DFT results

the protonolysis reaction W(OH)₃Cl₂(g) + H₂O(g) → W(OH)₄Cl(g) + HCl(g) was studied in PW6B95-D3(BJ)//ωB97X-D3(BJ) (remark: the same calculation in ωB97M-V missed its lab check on transition metals' reaction enthalpies; strong spin-orbit coupling is left out), where its molar reaction enthalpy ΔrH at T = 298 K equals 16.3 kJ mol⁻¹. Within PBEsol, the band of the bend of CH bonded to two C and two Mo (mixed with the C-C stretch of CH bonded to two C and Mo; C-C stretch of CH bonded to two C and two Mo; the 2nd highest in wavenumber of 7 such; one mode per cell) at the reacting site after the step RuCp2 → Ru(C5H5)* + C5H5* on clean Mo(110) (1.1 nm² cell) (remark: not checked against measurements; the product may have lower forms) is found to have an IR intensity per cell with the field normal to the surface of 0.0 km/mol.